Calculated properties

1. CuSi2P3 (Imm2), at 6 GPa: DFT (r2SCAN) V/N 17 Å^3/atom
2. Pb3SnF4Br4 (Cm): evGW0@r2SCAN calculated direct gap Eg,dir 3.882 eV
3. ordered AgAl0.5Ga0.5S2 (I-4): DFT-PBEsol B0 74 GPa
4. TiBiS2 (titanium bismuth sulfide) (P-6m2), constrained to the TiBiSe2 lattice: hybrid DFT (HSE06) (remark: without LO-TO splitting) ω_max(Γ) 363 cm-1
5. ScHfTaO6 (scandium hafnium tantalum oxide) (P42nm), +4.5% strain along the [100] axis, no transverse cell relaxation: DFT (LDA) calculated direct gap Eg,dir 3.299 eV
6. KAuSe2 (potassium gold selenide) (P4/mbm): DFT-PBEsol (remark: doubtful) total (electronic + ionic) dielectric constant 11
7. VWSe3Te (P3m1): LDA+SOC mean density of states in a window of roughly ±0.4 eV centred on EF 0.423 states/eV per atom, maximum atom-resolved spin moment 0.629 Bohr magnetons, max. abs. orbital moment on a single atom 0.049 Bohr magnetons
8. BaIn2PbO6 (barium indium lead oxide) (R-3): r2SCAN+rVV10 calculated direct gap Eg,dir 2.349 eV